crystal	symmetry	functional	remark	result
tetragonal BaPtAgBi₂	#129	r2SCAN+rVV10	-	(ρλ)_max (worst transport axis) 52.6 ×10⁻¹⁶ Ω m²
rhombohedral SrLa₂Co	#166	r2SCAN	-	La quadrupolar coupling constant CQ (absolute value) 11.6 MHz; maximum lanthanum nuclear quadrupole resonance (NQR) frequency 2.48 MHz; Vzz(Co) -0.76 ×10²¹ V/m²; asymmetry parameter of the electric field gradient at Co 0.00; Co quadrupolar coupling constant CQ (absolute value) 7.67 MHz; maximum cobalt nuclear quadrupole resonance (NQR) frequency 1.64 MHz
hexagonal LaNiZn	#189	r2SCAN	metallic, and in good metals electrons carry most of the heat	κe (Wiedemann–Franz, 300 K) 9.9 W/m·K; B/G 3.16; longitudinal speed of sound 3.78 km/s; transverse wave speed cT 1.78 km/s; mean sound velocity vm 2.00 km/s; Debye temperature TD 221 K; minimum lattice thermal conductivity κ_min 0.56 W/m·K
monoclinic BaPt(PO₄)₂	#12	r2SCAN	-	number of 5p electrons per barium atom in filled states 6.0; occupied Ba 5p band centre relative to the VBM -11.05 eV; number of 5d electrons per platinum atom in filled states 7.6; occupied Pt 5d band centre relative to the VBM -3.88 eV; number of 3p electrons per phosphorus atom in filled states 1.1; occupied P 3p band centre relative to the VBM -5.86 eV
CuV3O8	P-1	HSE06	-	calculated bandgap 2.40 eV
SrZnIn	C2/m	r2SCAN	-	Zn quadrupolar coupling constant CQ (absolute value) 10.2 MHz; maximum zinc nuclear quadrupole resonance (NQR) frequency 3.03 MHz; Vzz(In) 9.26 ×10²¹ V/m²; asymmetry parameter of the electric field gradient at In 0.04; In quadrupolar coupling constant CQ (absolute value) 173 MHz; maximum indium nuclear quadrupole resonance (NQR) frequency 28.8 MHz
trigonal VNi₂P₂	#164	r2SCAN	-	unscreened plasma energy of the conduction electrons 3.52 eV; lowest volume plasmon energy Ep 8.80 eV; solar absorptance at zero transmittance 44 %; daylight transmission at 10 nm thickness 27 %; ⟨ε2^inter⟩ (800–2500 nm) 30
tetragonal La₂Ni₃ZnGe₄	#115	r2SCAN	-	number of 5d electrons per lanthanum atom in filled states 2.3; DOS-weighted average of E − EF over occupied La 5d states -2.81 eV; number of 4f electrons per lanthanum atom in filled states 0.2; DOS-weighted average of E − EF over occupied La 4f states -1.80 eV; number of 3d electrons per nickel atom in filled states 8.9; DOS-weighted average of E − EF over occupied Ni 3d states -1.93 eV